Computed values

r²SCAN-D4//ωB97X-D3(BJ) predicts that gas-phase CH2FCF3 fragmenting into CF3CHF and atomic hydrogen (parent molecule: 1,1,1,2-tetrafluoroethane) (remark: not checked against measurements) has a bond dissociation energy D_0 of 4.07 eV.